{"formula": "the gas-phase dissociative ionization e⁻ + CuCl(CO) → Cu(CO) + Cl⁺ + 2 e⁻", "xc": "r2SCAN-D4//ωB97X-D3(BJ)", "remark": "not checked against measurements", "minimum energy thermochemically required for the reaction at 0 K [eV]": 18.11}
{"formula": "dissociative attachment process e + CFClI → Cl⁻ + CFI in the gas phase", "xc": "r2SCAN-D4//ωB97X-D3(BJ)", "remark": "not checked against measurements", "minimum energy thermochemically required for the reaction at 0 K [eV]": -0.65}
{"formula": "electron-impact fragmentation of SnCl(OH) gas into the cation Sn(OH)⁺ and the atomic anion Cl⁻", "xc": "B2GP-PLYP-D3(BJ)//ωB97X-D3(BJ)", "remark": "not checked against measurements", "minimum energy thermochemically required for the reaction at 0 K [eV]": 7.28}
{"formula": "the gas-phase dissociative ionization e⁻ + Me2CO → CH3C(O)CH2 + H⁺ + 2 e⁻", "case": "parent molecule: acetone", "xc": "PBE0-D3(BJ)//ωB97X-D3(BJ)", "minimum energy thermochemically required for the reaction at 0 K [eV]": 17.58}
{"formula": "dissociative ionization of gaseous TeOF₂ into TeOF + F⁺ + 2 e⁻ by electron impact", "xc": "B2GP-PLYP-D3(BJ)//ωB97X-D3(BJ)", "remark": "not checked against measurements", "minimum energy thermochemically required for the reaction at 0 K [eV]": 21.44}
{"formula": "dissociative electron attachment to gas-phase ZnCl₂(C₂H₄) giving ZnCl(C₂H₄)⁻ (a weakly bound complex of fragments) + Cl", "xc": "B2GP-PLYP-D3(BJ)//ωB97X-D3(BJ)", "remark": "not checked against measurements", "minimum energy thermochemically required for the reaction at 0 K [eV]": 2.39}
{"formula": "gas-phase ion-pair formation e⁻ + Hf(OMe) → Hf⁺ + OCH3⁻ + e⁻", "xc": "ωB97M-V//ωB97X-D3(BJ)", "remark": "not checked against measurements; spin-contaminated; an atom's spin-orbit lowering may be too small", "minimum energy thermochemically required for the reaction at 0 K [eV]": 10.14}
{"formula": "the gas-phase dissociative ionization e⁻ + ZrF3Cl → ZrF2Cl + F⁺ + 2 e⁻", "xc": "B2GP-PLYP-D3(BJ)//ωB97X-D3(BJ)", "remark": "not checked against measurements", "minimum energy thermochemically required for the reaction at 0 K [eV]": 24.00}
{"formula": "dissociative ionization of gaseous Cu(OH)₂ by electron impact to give Cu(OH) + OH⁺ + 2 e⁻", "xc": "ωB97M-V//ωB97X-D3(BJ)", "remark": "not checked against measurements; the double hybrid and the other functionals disagree", "minimum energy thermochemically required for the reaction at 0 K [eV]": 15.92}
{"formula": "dissociative attachment process e + CoHF₂ → F⁻ + CoHF in the gas phase", "xc": "r2SCAN-D4//ωB97X-D3(BJ)", "remark": "not checked against measurements", "minimum energy thermochemically required for the reaction at 0 K [eV]": 0.92}
{"formula": "electron-impact fragmentation of BHI₂ gas into the cation BHI⁺ and the atomic anion I⁻", "xc": "PBE0-D3(BJ)//ωB97X-D3(BJ)", "remark": "not checked against measurements", "minimum energy thermochemically required for the reaction at 0 K [eV]": 8.00}
{"formula": "gas-phase ion-pair formation e⁻ + Me2S → CH3SCH2⁺ + H⁻ + e⁻", "case": "parent molecule: dimethyl sulfide", "xc": "CCSD(T)//ωB97X-D3(BJ)", "remark": "not checked against measurements", "minimum energy thermochemically required for the reaction at 0 K [eV]": 10.21}